crystal & symmetry & case & theory & remark & mean electron mass [m_e] \\
\hline
ZnTlSbBr₆ & P312 & - & HSE06 & - & 1.21 \\
ordered MgSe₀.₁₂₅Te₀.₈₇₅ & Fmm2 & -0.75% biaxial strain parallel to (100) & TASK & doubtful & 0.35 \\
Sr2GeO2S2 & C2/m & - & mBJ & - & 1.33 \\
Ag₂BaSiS₃Se & Cmc2₁ & - & mBEEF & - & 0.25 \\
C₄Cl₃CoO₄Pb & R3 & - & LDA+U & - & 1.40 \\
B6NP5 & Pmm2 & +3% biaxial strain in the (001) plane & PBEsol & - & 0.44 \\
LiSb₃O₈ & C2/m & - & mBEEF & doubtful: it relaxed to a cell whose proportions differ from the given one's by over 8% & 0.44 \\
Zn₃MgSeTe₃ & Amm2 & - & r2SCAN & - & 0.13 \\
C10H12P2O4 & P-1 & at 0.5 GPa & rVV10 & - & 1.55 \\
HgAg₂SiSe₄ & Pmn2₁ & - & r2SCAN & - & 0.09 \\
Al₄InAs₄Sb & I-4m2 & +2.4% biaxial strain parallel to (001) & r2SCAN & - & 0.13 \\
Ta₂LuYN₄O₂ & Fmm2 & - & WC & - & 0.44 \\
calcium carbide & I4/mmm & -3.6% biaxial strain parallel to (110) & WC & doubtful & 0.39 \\
ordered Zn₀.₅Hg₀.₅S & P2₁/m & keeping the CdHgS₂ lattice & HSEsol & - & 0.21 \\
Cu₂MgF₁₂ & P-4m2 & P = 2 GPa & rev-vdW-DF2 & doubtful: the gap is so narrow that the bands may be inverted & 0.80 \\
WMnPbO₆ & P312 & - & BEEF-vdW & - & 1.87 \\
Cd₄PbSe₅ & Imm2 & uniaxial [001] strain of -4.5%, laterally clamped & PBEsol & - & 0.54 \\
Y4Ta2O11 & P-1 & - & PBEsol & doubtful: the cell isn't fully relaxed & 2.53 \\
C₉H₁₁ClN₂O & P-1 & P = 1.5 GPa & optB88-vdW & doubtful: the cell may not be fully relaxed & 4.93 \\
C₇H₃IN₄ & P2₁ & P = 1.5 GPa & GLLB-SC & doubtful & 4.69 \\
C₆H₅BrN₂ & P-1 & - & rVV10 & doubtful & 5.44 \\
ZrLa₂SrO₆ & R-3 & - & LAK & - & 0.62 \\
K2Cd2STeSe & Cm & +0.75% biaxial strain in the (001) plane & r2SCAN & - & 0.23 \\
C₄H₁₀Br₂CuN₁₀ & P-1 & P = 4 GPa & r2SCAN+rVV10 & doubtful & 4.70 \\